According to HSE06 hybrid DFT, ZrTe4 (space group P4/mcc, #124) has a Λ_50 at 300 K (phonon BTE, HSE06) of 58.0 nm and a proportion of heat-carrying phonon scattering due to 4-phonon interactions at 300 K (Peierls-Boltzmann equation, HSE06 hybrid functional) of 3.3 %.
At the HSE06 hybrid DFT level, tetragonal perovskite PbVO3 shows a Λ_50 at 300 K (phonon BTE, HSE06) of 84.0 nm, a proportion of heat-carrying phonon scattering due to 4-phonon interactions at 300 K (Peierls-Boltzmann equation, HSE06 hybrid functional) of 9.8 % and a fraction of bulk lattice thermal conductivity retained at a grain size of 50 nm at 300 K (HSE06) of 44.6 %.
According to HSE06 hybrid DFT, AgPbF6 (space group P-1) has a Λ_50 at 300 K (phonon BTE, HSE06) of 7.0 nm and a proportion of heat-carrying phonon scattering due to 4-phonon interactions at 300 K (Peierls-Boltzmann equation, HSE06 hybrid functional) of 36.9 %.
According to HSE06 hybrid DFT, PbAl4O7 (space group Pmn2_1, #31) has a Λ_50 at 300 K (phonon BTE, HSE06) of 26.9 nm, an average lattice thermal conductivity without isotope scattering at 300 K from the Boltzmann transport equation using HSE06 of 4.36 W/m·K and a proportion of heat-carrying phonon scattering due to 4-phonon interactions at 300 K (Peierls-Boltzmann equation, HSE06 hybrid functional) of 12.9 %.
At the HSE06 hybrid DFT level, WMo2O6 (space group P42/mnm) shows a Λ_50 at 300 K (phonon BTE, HSE06) of 27.4 nm and a proportion of heat-carrying phonon scattering due to 4-phonon interactions at 300 K (Peierls-Boltzmann equation, HSE06 hybrid functional) of 11.5 %.
According to HSE06 hybrid DFT, Ni2V2O7 (space group P21/c) has a Λ_50 at 300 K (phonon BTE, HSE06) of 52.5 nm and a proportion of heat-carrying phonon scattering due to 4-phonon interactions at 300 K (Peierls-Boltzmann equation, HSE06 hybrid functional) of 3.6 %.
At the HSE06 hybrid DFT level, Hf2GaN (space group P6_3/mmc, #194) shows a Λ_50 at 300 K (phonon BTE, HSE06) of 39.4 nm, a proportion of heat-carrying phonon scattering due to 4-phonon interactions at 300 K (Peierls-Boltzmann equation, HSE06 hybrid functional) of 7.0 % and an increase in lattice thermal conductivity on isotopic purification at 300 K (HSE06) of 2.78 %.
According to HSE06 hybrid DFT, inverse spinel NiFe2O4 (space group Imma, #74) has a Λ_50 at 300 K (phonon BTE, HSE06) of 195.0 nm and a proportion of heat-carrying phonon scattering due to 4-phonon interactions at 300 K (Peierls-Boltzmann equation, HSE06 hybrid functional) of 4.2 %.
At the HSE06 hybrid DFT level, Mn2SiS4 olivine shows a Λ_50 at 300 K (phonon BTE, HSE06) of 32.1 nm, a proportion of heat-carrying phonon scattering due to 4-phonon interactions at 300 K (Peierls-Boltzmann equation, HSE06 hybrid functional) of 7.8 % and a fraction of bulk lattice thermal conductivity retained at a grain size of 50 nm at 300 K (HSE06) of 59.6 %.
According to HSE06 hybrid DFT, Y2MnFeO6 (space group P2_1/c, #14) has a Λ_50 at 300 K (phonon BTE, HSE06) of 23.5 nm and a proportion of heat-carrying phonon scattering due to 4-phonon interactions at 300 K (Peierls-Boltzmann equation, HSE06 hybrid functional) of 9.9 %.
At the HSE06 hybrid DFT level, trirutile CoTa2O6 shows a Λ_50 at 300 K (phonon BTE, HSE06) of 21.0 nm and a proportion of heat-carrying phonon scattering due to 4-phonon interactions at 300 K (Peierls-Boltzmann equation, HSE06 hybrid functional) of 11.4 %.
According to HSE06 hybrid DFT, PdCrF6 (space group P-1) has a Λ_50 at 300 K (phonon BTE, HSE06) of 28.0 nm, a proportion of heat-carrying phonon scattering due to 4-phonon interactions at 300 K (Peierls-Boltzmann equation, HSE06 hybrid functional) of 6.5 % and an increase in lattice thermal conductivity on isotopic purification at 300 K (HSE06) of 0.36 %.
At the HSE06 hybrid DFT level, Lu2GeTe (space group R-3m, #166) shows a Λ_50 at 300 K (phonon BTE, HSE06) of 35.7 nm and a proportion of heat-carrying phonon scattering due to 4-phonon interactions at 300 K (Peierls-Boltzmann equation, HSE06 hybrid functional) of 14.0 %.
According to HSE06 hybrid DFT, Y4CuS3 (space group Cmmm, #65) has a Λ_50 at 300 K (phonon BTE, HSE06) of 66.3 nm and a proportion of heat-carrying phonon scattering due to 4-phonon interactions at 300 K (Peierls-Boltzmann equation, HSE06 hybrid functional) of 6.7 %.
At the HSE06 hybrid DFT level, SnVO4 (space group Cmmm, #65) shows a Λ_50 at 300 K (phonon BTE, HSE06) of 24.1 nm and a proportion of heat-carrying phonon scattering due to 4-phonon interactions at 300 K (Peierls-Boltzmann equation, HSE06 hybrid functional) of 8.3 %.
According to HSE06 hybrid DFT, Y2VO5 (space group C2/c, #15) has a Λ_50 at 300 K (phonon BTE, HSE06) of 19.2 nm and a proportion of heat-carrying phonon scattering due to 4-phonon interactions at 300 K (Peierls-Boltzmann equation, HSE06 hybrid functional) of 6.1 %.
According to HSE06 hybrid DFT, Pr2CuFeO6 (space group P2_1/c, #14) has a Λ_50 at 300 K (phonon BTE, HSE06) of 58.6 nm and a proportion of heat-carrying phonon scattering due to 4-phonon interactions at 300 K (Peierls-Boltzmann equation, HSE06 hybrid functional) of 4.1 %.
At the HSE06 hybrid DFT level, melilite-type Y2Be2GeO7 shows a Λ_50 at 300 K (phonon BTE, HSE06) of 56.0 nm, an average lattice thermal conductivity without isotope scattering at 300 K from the Boltzmann transport equation using HSE06 of 4.71 W/m·K and a proportion of heat-carrying phonon scattering due to 4-phonon interactions at 300 K (Peierls-Boltzmann equation, HSE06 hybrid functional) of 6.5 %.
At the HSE06 hybrid DFT level, Y3AgN (space group Imma, #74) shows a Λ_50 at 300 K (phonon BTE, HSE06) of 9.8 nm and a proportion of heat-carrying phonon scattering due to 4-phonon interactions at 300 K (Peierls-Boltzmann equation, HSE06 hybrid functional) of 9.5 %.
According to HSE06 hybrid DFT, Y2GaP (space group Cmcm) has a Λ_50 at 300 K (phonon BTE, HSE06) of 31.0 nm and a relative weight of four-phonon processes in the scattering of heat-conducting phonons at 300 K with the HSE06 hybrid functional of 7.8 %.
According to HSE06 hybrid DFT, CuCrTe2 (space group R3m, #160) has a Λ_50 at 300 K (phonon BTE, HSE06) of 51.1 nm and a proportion of heat-carrying phonon scattering due to 4-phonon interactions at 300 K (Peierls-Boltzmann equation, HSE06 hybrid functional) of 9.1 %.
At the HSE06 hybrid DFT level, SrGaP (space group Pnma) shows a Λ_50 at 300 K (phonon BTE, HSE06) of 36.6 nm and a proportion of heat-carrying phonon scattering due to 4-phonon interactions at 300 K (Peierls-Boltzmann equation, HSE06 hybrid functional) of 4.7 %.
At the HSE06 hybrid DFT level, Mn(SeO3)2 (space group P2_1/c, #14) shows a Λ_50 at 300 K (phonon BTE, HSE06) of 69.1 nm and a proportion of heat-carrying phonon scattering due to 4-phonon interactions at 300 K (Peierls-Boltzmann equation, HSE06 hybrid functional) of 8.1 %.
At the HSE06 hybrid DFT level, Gd2MoO6 (space group C2/c) shows a Λ_50 at 300 K (phonon BTE, HSE06) of 20.0 nm and a proportion of heat-carrying phonon scattering due to 4-phonon interactions at 300 K (Peierls-Boltzmann equation, HSE06 hybrid functional) of 5.9 %.